Calculated properties

r²SCAN + a wind-force scattering model predicts that the hop of a single V impurity into an adjacent Ru vacancy in ruthenium metal in No. 194 (2.64 Å jump with fractional vector 0.33, 0.67, 0.5) (remark: this method missed its lab check; its sign is often wrong in transition metals) has an electron-wind coefficient K, the wind's effective charge times the resistivity (negative if pushed along the electron flow) (current along the jump) of 122 μΩ cm, an electron-wind coefficient K, the wind's effective charge times the resistivity (negative if pushed along the electron flow) (current along c) of 113 μΩ cm and an electron-wind coefficient K, the wind's effective charge times the resistivity (negative if pushed along the electron flow) (current across c) of 139 μΩ cm.

RPBE + a wind-force scattering model predicts that the hop of a single Ni impurity into an adjacent Ta vacancy in tantalum metal in No. 229 (2.86 Å jump with fractional vector 0.5, 0.5, 0.5) (remark: the same calculation in r2SCAN missed its lab check; its sign is often wrong in transition metals) has an electron-wind coefficient K, the wind's effective charge times the resistivity (negative if pushed along the electron flow) (current along the jump) of 68 μΩ cm.

RPBE + a wind-force scattering model predicts that the jump of one host Si atom into a neighboring Si vacancy in PdSi in Pnma (2.76 Å jump with fractional vector -0.35, -0.5, -0.14) (remark: the same calculation in r2SCAN missed its lab check; its sign is often wrong in transition metals) has an electron-wind coefficient K, the wind's effective charge times the resistivity (negative if pushed along the electron flow) (current along the jump) of -134 μΩ cm.

r²SCAN + a wind-force scattering model gives the migration of a lattice Al atom into a neighboring V_Al site in Pd2Al3 in No. 164 (2.86 Å jump with fractional vector 0.33, 0.67, -0.29, from the 2d Al site to an equivalent one) (remark: this method missed its lab check; its sign is often wrong in transition metals) an electron-wind coefficient K, the wind's effective charge times the resistivity (negative if pushed along the electron flow) (current along the jump) of -137 μΩ cm, an electron-wind coefficient K, the wind's effective charge times the resistivity (negative if pushed along the electron flow) (current along c) of -198 μΩ cm and an electron-wind coefficient K, the wind's effective charge times the resistivity (negative if pushed along the electron flow) (current across c) of -114 μΩ cm.

PBEsol + a wind-force scattering model gives the hop of a single Pt impurity into an adjacent W vacancy in wolfram in No. 229 (2.74 Å jump with fractional vector 0.5, 0.5, 0.5) (remark: the same calculation in r2SCAN missed its lab check; its sign is often wrong in transition metals) an electron-wind coefficient K, the wind's effective charge times the resistivity (negative if pushed along the electron flow) (current along the jump) of -256 μΩ cm.

r²SCAN + a wind-force scattering model gives the migration of a lattice Al atom into a neighboring V_Al site in aluminium in No. 225 (2.83 Å jump with fractional vector 0, 0.5, 0.5) (remark: this method missed its lab check) an electron-wind coefficient K, the wind's effective charge times the resistivity (negative if pushed along the electron flow) (current along the jump) of -81 μΩ cm.

r²SCAN + a wind-force scattering model gives the hop of a single Rh impurity into an adjacent Mo vacancy in molybdenum in No. 229 (2.73 Å jump with fractional vector 0.5, 0.5, 0.5) (remark: this method missed its lab check; its sign is often wrong in transition metals) an electron-wind coefficient K, the wind's effective charge times the resistivity (negative if pushed along the electron flow) (current along the jump) of -221 μΩ cm.

LAK + a wind-force scattering model gives the hop of a single Zn impurity into an adjacent Rh vacancy in metallic rhodium in No. 225 (2.69 Å jump with fractional vector 0, 0.5, 0.5) (remark: the same calculation in r2SCAN missed its lab check; its sign is often wrong in transition metals) an electron-wind coefficient K, the wind's effective charge times the resistivity (negative if pushed along the electron flow) (current along the jump) of 29 μΩ cm.

r²SCAN + a wind-force scattering model gives the jump of one solute Al atom into a neighboring Au vacancy in Au in Fm-3m (2.92 Å jump with fractional vector 0, 0.5, 0.5) (remark: this method missed its lab check) an electron-wind coefficient K, the wind's effective charge times the resistivity (negative if pushed along the electron flow) (current along the jump) of -131 μΩ cm.

PBEsol + a wind-force scattering model predicts that the jump of one solute Pd atom into a neighboring Cu vacancy in Cu in Fm-3m (2.53 Å jump with fractional vector 0, 0.5, 0.5) (remark: the same calculation in r2SCAN missed its lab check) has an electron-wind coefficient K, the wind's effective charge times the resistivity (negative if pushed along the electron flow) (current along the jump) of -126 μΩ cm.

RPBE + a wind-force scattering model gives the jump of one host W atom into a neighboring W vacancy in W5Si3 in I4/mcm (2.87 Å jump with fractional vector 0.15, 0, -0.5, from the 16k W site to an equivalent one) (remark: the same calculation in r2SCAN missed its lab check; its sign is often wrong in transition metals) an electron-wind coefficient K, the wind's effective charge times the resistivity (negative if pushed along the electron flow) (current along the jump) of -277 μΩ cm.

PBEsol + a wind-force scattering model gives the jump of one solute Re atom into a neighboring Nb vacancy in Nb in Im-3m (2.86 Å jump with fractional vector 0.5, 0.5, 0.5) (remark: the same calculation in r2SCAN missed its lab check; its sign is often wrong in transition metals) an electron-wind coefficient K, the wind's effective charge times the resistivity (negative if pushed along the electron flow) (current along the jump) of 95 μΩ cm.

PBEsol + a wind-force scattering model predicts that the hop of a single Ga impurity into an adjacent Ir vacancy in iridium in No. 225 (2.72 Å jump with fractional vector 0, 0.5, 0.5) (remark: the same calculation in r2SCAN missed its lab check; its sign is often wrong in transition metals) has an electron-wind coefficient K, the wind's effective charge times the resistivity (negative if pushed along the electron flow) (current along the jump) of 42 μΩ cm.

r²SCAN + a wind-force scattering model gives the migration of a lattice Al atom into a neighboring V_Al site in Os2Al3 in No. 139 (2.78 Å jump with fractional vector 0, 0, 0.2, from the 2a Al site to the 4e Al site) (remark: this method missed its lab check; its sign is often wrong in transition metals) an electron-wind coefficient K, the wind's effective charge times the resistivity (negative if pushed along the electron flow) (current along the jump) of -118 μΩ cm.

RPBE + a wind-force scattering model predicts that the jump of one host Lu atom into a neighboring Lu vacancy in LuSi in Cmcm (3.43 Å jump with fractional vector 0, -0.28, -0.5) (remark: the same calculation in r2SCAN missed its lab check; its sign is often wrong in transition metals) has an electron-wind coefficient K, the wind's effective charge times the resistivity (negative if pushed along the electron flow) (current along the jump) of -119 μΩ cm.

LAK + a wind-force scattering model predicts that the migration of a lattice Si atom into a neighboring V_Si site in calcium monosilicide in No. 63 (2.44 Å jump with fractional vector 0, -0.14, -0.5) (remark: the same calculation in r2SCAN missed its lab check) has an electron-wind coefficient K, the wind's effective charge times the resistivity (negative if pushed along the electron flow) (current along the jump) of -471 μΩ cm.

LAK + a wind-force scattering model predicts that the jump of one host Zr atom into a neighboring Zr vacancy in ZrSi2 in Cmcm (3.64 Å jump with fractional vector 0, -0.21, -0.5) (remark: the same calculation in r2SCAN missed its lab check; another atom leaves its site on the way; its sign is often wrong in transition metals) has an electron-wind coefficient K, the wind's effective charge times the resistivity (negative if pushed along the electron flow) (current along the jump) of 145 μΩ cm.

RPBE + a wind-force scattering model predicts that the migration of a lattice Hf atom into a neighboring V_Hf site in hafnium monosilicide in No. 62 (3.38 Å jump with fractional vector 0.15, 0.5, 0.5) (remark: the same calculation in r2SCAN missed its lab check; its sign is often wrong in transition metals) has an electron-wind coefficient K, the wind's effective charge times the resistivity (negative if pushed along the electron flow) (current along the jump) of -113 μΩ cm.

RPBE + a wind-force scattering model gives the hop of a single Sb impurity into an adjacent Ag vacancy in elemental silver in No. 225 (2.9 Å jump with fractional vector 0, 0.5, 0.5) (remark: the same calculation in r2SCAN missed its lab check) an electron-wind coefficient K, the wind's effective charge times the resistivity (negative if pushed along the electron flow) (current along the jump) of -619 μΩ cm.

PBEsol + a wind-force scattering model predicts that the migration of a lattice Zr atom into a neighboring V_Zr site in Zr4Al3 in No. 191 (2.8 Å jump with fractional vector 0, 0, -0.52, from the 2e Zr site to an equivalent one) (remark: the same calculation in r2SCAN missed its lab check; the scattering model may not suit this case; not relaxed in its magnetic state; its sign is often wrong in transition metals) has an electron-wind coefficient K, the wind's effective charge times the resistivity (negative if pushed along the electron flow) (current along the jump) of -155 μΩ cm.